Simulation summary

When rhombohedral Pb$_2$CdSnTe$_4$ (R3m, no. 160) (uniaxially strained by -1.5% along [0001], zero transverse strain) is calculated with HSE06 hybrid DFT (remark: doubtful: the cell may not be fully relaxed), the average nearest-neighbor distance is 3.140 angstrom, the distance from cadmium to the closest atom in its first coordination shell is 3.049 angstrom and the longest center-to-vertex distance in the Cd coordination polyhedron is 3.085 angstrom.
When 4H-ZnS (P6$_3$mc, no. 186) (+1.8% [0001]/[1-100] shear strain) is calculated with HSE06 hybrid DFT, the average nearest-neighbor distance is 2.345 angstrom, the distance from sulfur to the closest atom in its first coordination shell is 2.344 angstrom and the longest center-to-vertex distance in the S coordination polyhedron is 2.353 angstrom.
We ran r2SCAN meta-GGA on rhombohedral La$_2$BiSbO$_6$ (R3, no. 146) (same cell size and shape as Y$_2$BiSbO$_6$) and found that its average nearest-neighbor distance is 2.151 angstrom and its average distance from the La site to its 6 nearest neighbors is 2.436 angstrom.
When TiSi2-type RuAl$_2$ (+2% (001) biaxial strain, out-of-plane dimension fixed) is calculated with r2SCAN meta-GGA, the average nearest-neighbor distance is 2.581 angstrom, the distance from ruthenium to the closest atom in its first coordination shell is 2.581 angstrom and the longest center-to-vertex distance in the Ru coordination polyhedron is 2.780 angstrom.
When monoclinic WNb$_2$O$_6$ (C2, no. 5) (same cell size and shape as WTi$_2$O$_6$) is calculated with GGA-PBEsol, the average nearest-neighbor distance is 1.872 angstrom and the average distance from the Nb site to its 4 nearest neighbors is 1.882 angstrom.
We ran HSE06 hybrid DFT on monoclinic Sr$_2$AuAsO$_6$ (C2/m, no. 12) (+1.5% (010) biaxial strain, out-of-plane dimension fixed) and found that its average nearest-neighbor distance is 2.000 angstrom, its distance from arsenic to the closest atom in its first coordination shell is 1.775 angstrom and its longest center-to-vertex distance in the As coordination polyhedron is 1.915 angstrom.
We ran r2SCAN meta-GGA on orthorhombic Nb$_5$Ag$_3$ (Cmm2, no. 35) (same cell size and shape as W$_5$Ag$_3$) and found that its average nearest-neighbor distance is 2.721 angstrom and its average distance from the Nb site to its first coordination shell is 2.907 angstrom.
We ran GGA-PBEsol on tetragonal MnTe (P4$_2$/mnm, no. 136) (same cell size and shape as ZnTe) and found that its average nearest-neighbor distance is 2.636 angstrom and its average distance from the Mn site to its 4 nearest neighbors is 2.665 angstrom.
When trigonal W$_2$MoVTe$_8$ (P3m1, no. 156) (+1.5% (0001) biaxial strain, out-of-plane dimension fixed) is calculated with r2SCAN+rVV10, the average nearest-neighbor distance is 2.733 angstrom, the distance from molybdenum to the closest atom in its first coordination shell is 2.738 angstrom and the longest center-to-vertex distance in the Mo coordination polyhedron is 2.739 angstrom.
When PdFe (Pm-3m) (on the lattice of CoFe) is calculated with GGA-PBEsol, the average nearest-neighbor distance is 2.433 angstrom and the average distance from the Pd site to its 8 nearest neighbors is 2.433 angstrom.
We ran GGA-PBEsol on tetragonal LiAgSnN$_2$ (P-4m2, no. 115) (same cell size and shape as LiAgPbN$_2$) and found that its average nearest-neighbor distance is 2.208 angstrom and its average distance from the Sn site to its 4 nearest neighbors is 2.143 angstrom.
When orthorhombic NbIrSi (Pnma, no. 62) (same cell size and shape as ZrIrSi) is calculated with r2SCAN meta-GGA, the average nearest-neighbor distance is 2.559 angstrom and the average distance from the Nb site to its 16 nearest neighbors is 3.080 angstrom.
When AuCl3 (P21/c) (+1% biaxial strain in the (001) plane, other dimensions held) is calculated with HSE06+D3, the average nearest-neighbor distance is 2.268 angstrom, the distance from gold to the closest atom in its first coordination shell is 2.241 angstrom and the longest center-to-vertex distance in the Au coordination polyhedron is 2.346 angstrom.
We ran r2SCAN meta-GGA on La2Sc2HfZrPt4 (C222) (+6.75% shear strain between [100] and [001]) and found that its average nearest-neighbor distance is 2.808 angstrom, its distance from platinum to the closest atom in its first coordination shell is 2.636 angstrom and its longest center-to-vertex distance in the Pt coordination polyhedron is 2.757 angstrom.
When orthorhombic V$_2$O$_5$ (Pbam, no. 55) (same cell size and shape as Ta$_2$O$_5$) is calculated with r2SCAN meta-GGA, the average nearest-neighbor distance is 1.719 angstrom and the average distance from the V site to its 5 nearest neighbors is 1.865 angstrom.
When orthorhombic Au$_2$CdGeS$_4$ (Pmn2$_1$, no. 31) (same cell size and shape as Ag$_2$CdGeS$_4$) is calculated with r2SCAN meta-GGA, the average nearest-neighbor distance is 2.295 angstrom and the average distance from the Au site to its 4 nearest neighbors is 2.652 angstrom.
When B2NAs (P3m1) (on the lattice of B2NP) is calculated with r2SCAN+rVV10, the average nearest-neighbor distance is 1.792 angstrom and the average distance from the As site to its first coordination shell is 1.963 angstrom.
When La2Mn3ZnSn4 (P-4m2) (on the lattice of La2Mn3ZnGe4) is calculated with GGA-PBEsol, the average nearest-neighbor distance is 2.608 angstrom and the average distance from the Sn site to its 5 nearest neighbors is 2.500 angstrom.
When monoclinic HfSnW$_2$O$_{10}$ (Cm, no. 8) (same cell size and shape as HfVW$_2$O$_{10}$) is calculated with r2SCAN meta-GGA, the average nearest-neighbor distance is 1.866 angstrom and the average distance from the Sn site to its 5 nearest neighbors is 1.975 angstrom.
We ran GGA-PBEsol on cubic FeF$_3$ (Pm-3m, no. 221) (++−− spin pattern) and found that its average nearest-neighbor distance is 1.925 angstrom.
We ran r2SCAN meta-GGA on TaIr2Al5 (I4/mmm) (on the lattice of TaCo2Al5) and found that its average nearest-neighbor distance is 2.537 angstrom and its average distance from the Ir site to its 12 nearest neighbors is 2.596 angstrom.
When wurtzite MgSe (P63mc) (-2.25% uniaxial strain along [1-100], other dimensions held) is calculated with GGA-PBEsol, the average nearest-neighbor distance is 2.546 angstrom, the distance from selenium to the closest atom in its first coordination shell is 2.546 angstrom and the longest center-to-vertex distance in the Se coordination polyhedron is 2.559 angstrom.
We ran r2SCAN meta-GGA on a nanosheet of MgSi$_{12}$ and found that its average nearest-neighbor distance is 2.299 angstrom, its geometric thickness (center to center of the outermost atoms) is 4.173 angstrom, its cell parameter a is 6.723 angstrom and its average distance from the Si site to its 3 nearest neighbors is 2.241 angstrom.
We ran HSE06 hybrid DFT on tetragonal CaAgTeF (P4/nmm, no. 129) (uniaxially strained by +1% along [001], zero transverse strain) and found that its average nearest-neighbor distance is 2.663 angstrom, its distance from calcium to the closest atom in its first coordination shell is 2.421 angstrom and its longest center-to-vertex distance in the Ca coordination polyhedron is 2.421 angstrom.
When monoclinic CdClI (P2$_1$/m, no. 11) (uniaxially strained by +3.6% along [001], zero transverse strain) is calculated with HSE06+D3, the average nearest-neighbor distance is 2.792 angstrom, the distance from cadmium to the closest atom in its first coordination shell is 2.697 angstrom and the longest center-to-vertex distance in the Cd coordination polyhedron is 2.987 angstrom.
We ran r2SCAN+D3(BJ) on ZrPt3S8 (P-3m1) (on the lattice of TiPt3S8) and found that its average nearest-neighbor distance is 2.416 angstrom and its average distance from the Zr site to its 6 nearest neighbors is 2.530 angstrom.
When Ta6FeP2 (P-62m) (+3.38% shear strain between [1-100] and [11-20]) is calculated with r2SCAN meta-GGA, the average nearest-neighbor distance is 2.545 angstrom, the distance from iron to the closest atom in its first coordination shell is 2.420 angstrom and the longest center-to-vertex distance in the Fe coordination polyhedron is 2.452 angstrom.
When Hf5Se3S (Cm) (on the lattice of Ti5Se3S) is calculated with r2SCAN meta-GGA, the average nearest-neighbor distance is 2.593 angstrom and the average distance from the Hf site to its first coordination shell is 2.732 angstrom.
When monoclinic C$_{10}$H$_{10}$O$_2$S$_2$ (C2/c, no. 15) (+1.5% (010) biaxial strain, out-of-plane dimension fixed) is calculated with HSE06+D3, the average nearest-neighbor distance is 1.181 angstrom, the distance from oxygen to the closest atom in its first coordination shell is 1.353 angstrom and the longest center-to-vertex distance in the O coordination polyhedron is 1.421 angstrom.
When a sheet of TiSnTeS3 (on the lattice of ZrSnTeS3) is calculated with r2SCAN meta-GGA, the average nearest-neighbor distance is 2.528 angstrom, the geometric thickness (center to center of the outermost atoms) is 3.183 angstrom and the average distance from the Ti site to its 4 nearest neighbors is 2.428 angstrom.
We ran r2SCAN meta-GGA on cubic Ca$_2$ZnSn (Fm-3m, no. 225) (same cell size and shape as Ca$_2$HgSn) and found that its average nearest-neighbor distance is 3.313 angstrom and its average distance from the Zn site to its 8 nearest neighbors is 3.313 angstrom.
When Au3Al (I4/mmm) (on the lattice of Pd3Al) is calculated with r2SCAN meta-GGA, the average nearest-neighbor distance is 2.705 angstrom and the average distance from the Au site to its 12 nearest neighbors is 2.749 angstrom.